First-principles data

We ran r²SCAN on wurtzite-structure AlN containing 25 at.% beryllium and 25 at.% silicon relative to total cations (no applied stress, one quasirandom Al24Be12Si12N48 supercell, single-domain homogeneous reversal by way of the h-BN-type structure) (remark: not checked against measurements) and found that its switching barrier is 372.5 meV per formula unit, its energy of the reversed state relative to the start, with the dopants left in place is 1.0 meV per formula unit and its spontaneous polarization (half the charge switched along c) is 146.8 μC/cm².

When wurtzite-phase AlN in which phosphorus occupies 2.08% of the anion positions (stress-free Al48PN47 supercell, coherent polarization reversal via the layered hexagonal structure) is calculated with PBEsol (remark: not checked against measurements), the switching barrier is 211.7 meV per formula unit, the energy of the reversed state relative to the start, with the dopants left in place is 0.0 meV per formula unit and the spontaneous polarization (half the charge switched along c) is 132.4 μC/cm².

When Be-substituted wurtzite ZnO (25% cation-site substitution) ((0001)-oriented film at +1% biaxial strain, single Zn36Be12O48 special quasirandom structure, lowest unconstrained polarization-switching path found for 48 formula units) is calculated with LDA (remark: not checked against measurements), the switching barrier is 60.5 meV per formula unit.

When polar orthorhombic (Pca21) Hf0.5Zr0.5O2 with La on 3.12% of the cation sites and P on 3.12% of the cation sites (stress-free, single Hf15Zr15LaPO64 special quasirandom structure, collective polarization reversal through the Pbcm intermediate with oxygen crossing the cation planes) is calculated with r2SCAN+rVV10 (remark: not checked against measurements), the switching barrier is 156.0 meV per formula unit, the energy of the reversed state relative to the start, with the dopants left in place is 12.1 meV per formula unit and the spontaneous polarization (half the charge switched along c) is 73.0 μC/cm².

When wurtzite-structure GaN containing 8.33 at.% zinc and 8.33 at.% zirconium relative to total cations (biaxially strained (+2%) (0001) film, single Ga40Zn4Zr4N48 SQS, coherent polarization reversal through the layered hexagonal phase) is calculated with HSE06 on r2SCAN+rVV10 geometries (remark: not checked against measurements), the switching barrier is 363.3 meV per formula unit.

We ran HSE06 on r2SCAN+rVV10 geometries on wurtzite-structure GaN containing 8.33 at.% zinc and 8.33 at.% silicon relative to total cations ((0001)-oriented film at 0% biaxial strain, single Ga40Zn4Si4N48 special quasirandom structure, lowest unconstrained polarization-switching path found for 48 formula units) (remark: not checked against measurements) and found that its switching barrier is 100.0 meV per formula unit.

We ran LDA on wurtzite-structure GaN containing 25 at.% calcium and 12.5 at.% niobium relative to total cations (zero stress, single Ga30Ca12Nb6N48 SQS, lowest-energy unconstrained switching path found, 48 f.u. reversed) (remark: not checked against measurements) and found that its switching barrier is 52.8 meV per formula unit.

We ran r²SCAN on wurtzite-structure GaN containing 8.33 at.% magnesium and 8.33 at.% titanium relative to total cations (biaxially strained (0%) (0001) film, single Ga40Mg4Ti4N48 SQS, coherent polarization reversal through the layered hexagonal phase) (remark: not checked against measurements) and found that its switching barrier is 454.4 meV per formula unit, its energy of the reversed state relative to the start, with the dopants left in place is 3.2 meV per formula unit and its spontaneous polarization (half the charge switched along c) is 130.4 μC/cm².

When polar orthorhombic (Pca21) ZrO2 with Ga on 6.25% of the cation sites and compensating vacancies on 1.56% of the O sites ((111) film at 0% biaxial strain, one quasi-random Zr30Ga2O63 cell, uniform polarization reversal with the polar and spacer layers swapping roles) is calculated with HSE06 on r2SCAN+rVV10 geometries (remark: not checked against measurements), the switching barrier is 26.0 meV per formula unit.

When wurtzite AlN with Be on 8.33% of the cation sites and Sn on 8.33% of the cation sites (stress-free, one quasi-random Al40Be4Sn4N48 cell, lowest unconstrained path found for polarization reversal in 48 formula units) is calculated with r2SCAN+rVV10 (remark: not checked against measurements), the switching barrier is 85.2 meV per formula unit.

We ran r2SCAN+rVV10 on polar orthorhombic (Pca21) ZrO2 with uncompensated vacancies on 1.56% of the O sites ((001) film at 0% biaxial strain, Zr32O63 cell, uniform polarization reversal through the tetragonal structure) (remark: not checked against measurements) and found that its switching barrier is 43.1 meV per formula unit, its energy of the reversed state relative to the start, with the dopants left in place is 0.1 meV per formula unit and its spontaneous polarization (half the charge switched along c) is 54.7 μC/cm².

When wurtzite ZnO:Na (8.33% of cation sites) with compensating O vacancies (4.17% of O sites) (zero stress, single Zn44Na4O46 SQS, lowest-energy unconstrained switching path found, 48 f.u. reversed) is calculated with PBEsol (remark: not checked against measurements), the switching barrier is 44.4 meV per formula unit.